We ran LDA (VWN) on an ultrathin sheet of HfSe4Ta [P2/m] (2 layers thick) (remark: doubtful) and found that its DOS within ~0.2 eV of E_F is 0.399 states/eV per atom. When the (110) surface of RhCoAl2 [P4/mmm] (6.2 Å film) is calculated with WC, the DOS within ~0.2 eV of E_F is 0.588 states/eV per atom, the spin polarization near E_F is -16.44 % and the highest spin magnetic moment among all atomic sites is 0.358 Bohr magnetons. We ran r²SCAN on the (111) face of bcc In (4.3 Å thick) (remark: doubtful) and found that its DOS within ~0.2 eV of E_F is 0.256 states/eV per atom. We ran r2SCAN+rVV10 on a sheet of PtPdTe2Se2 [Pm] (2 layers) and found that its DOS within ~0.2 eV of E_F is 0.262 states/eV per atom. We ran r²SCAN on the (010) face of Ag2CuSb [Pmn21] (10.3 Å thick) and found that its DOS within ~0.2 eV of E_F is 0.258 states/eV per atom. When CNZr3 [R-3] is calculated with LDA, the DOS within ~0.2 eV of E_F is 0.731 states/eV per atom. When the (111) face of γ′-Co3Ti (6.1 Å thick) is calculated with r²SCAN (remark: doubtful), the DOS within ~0.2 eV of E_F is 0.694 states/eV per atom, the spin polarization near E_F is -63.67 % and the highest spin magnetic moment among all atomic sites is 1.588 Bohr magnetons. We ran PBEsol on the (10-10) face of C2TaTi [R-3m] (3.6 Å thick) and found that its DOS within ~0.2 eV of E_F is 0.377 states/eV per atom. We ran LDA on an ultrathin sheet of 1T-S2Ta [P-3m1] (3 layers thick) and found that its DOS within ~0.2 eV of E_F is 0.542 states/eV per atom. When AgAl4 [R-3m] is calculated with PBEsol, the DOS within ~0.2 eV of E_F is 0.320 states/eV per atom. We ran WC on the (10-10) face of NZr [P63/mmc] (5.5 Å thick) (remark: doubtful) and found that its DOS within ~0.2 eV of E_F is 0.420 states/eV per atom. We ran LDA on W2MoGeSi5 [Fmm2] (remark: doubtful) and found that its DOS within ~0.2 eV of E_F is 0.094 states/eV per atom. We ran PBEsol on the (001) surface of rock-salt TiN [Fm-3m] (6.4 Å film) and found that its DOS within ~0.2 eV of E_F is 0.399 states/eV per atom. We ran PBEsol on the (110) surface of Li2AgIn [F-43m] (4.6 Å film) and found that its DOS within ~0.2 eV of E_F is 0.471 states/eV per atom. When the (010) surface of TiSi [Cmmm] (12.7 Å film) is calculated with PBEsol, the DOS within ~0.2 eV of E_F is 0.679 states/eV per atom. We ran PBE on a (100)-oriented film of Mo5Nb (approx. thickness: 8 Å, orientation: {111} (parent cubic basis), substitution: Re for outermost Mo) (remark: doubtful: the average over energy may be far from the value at the Fermi level itself, and can even change the other way) and found that its DOS within ~0.2 eV of E_F is 0.816 states/eV per atom.